Computed values

hexagonal NbSe<sub>2</sub> (0001) on top of cubic NbIr<sub>3</sub> (111) was studied in r²SCAN+rVV10, where its work of separation equals 1.99 J/m², its shortest distance across equals 2.51 Å and its contact potential equals 0.55 eV.

Pbca PdSe2(001) on P21/m ZrSe3(101) was studied in r²SCAN+rVV10, where its work of separation equals 0.27 J/m², its shortest distance across equals 3.18 Å and its interface dipole equals -0.06 eV.

tetragonal Sm<sub>2</sub>O<sub>2</sub>Te (103) on top of cubic GaAs (110) was studied in r²SCAN+rVV10, where its work of separation equals 0.59 J/m², its shortest distance across equals 2.00 Å and its interface dipole equals -0.92 eV.

Within r²SCAN+rVV10, cubic ErAs (100) on top of hexagonal Ti<sub>5</sub>Si<sub>3</sub> (10-10) is found to have a work of separation of 2.60 J/m², a shortest distance across of 2.47 Å and a contact potential of 0.41 eV.

Within r²SCAN+rVV10, cubic CoSi<sub>2</sub> (111) on top of hexagonal BN (0001) (remark: this method failed a lab check: work of separation) is found to have a work of separation of 0.37 J/m².

C (001) (diamond type) covered by Pd (111) was studied in r²SCAN+rVV10 (remark: this method failed its lab check), where its work of separation equals 3.90 J/m², its work of adhesion (at most twice the metal's surface energy) equals 3.78 J/m² and its contact angle equals 0 degrees. In experiments on Pd on C (graphite), the work of adhesion is 2.5 J/m² (1833 K, liquid metal, contact angle).

orthorhombic perovskite-type SrHfO<sub>3</sub> (001) covered by NiAl (110) was studied in r²SCAN+rVV10 (remark: this method failed a lab check: a work of adhesion's change between two substrates), where its work of separation equals 1.55 J/m², its work of adhesion (at most twice the metal's surface energy) equals 1.55 J/m² and its contact angle equals 103 degrees.

tetragonal CaZnF<sub>4</sub> (001) on top of orthorhombic GeSe (001) was studied in r²SCAN+rVV10, where its work of separation equals 0.28 J/m², its shortest distance across equals 2.76 Å and its interface dipole equals 0.12 eV.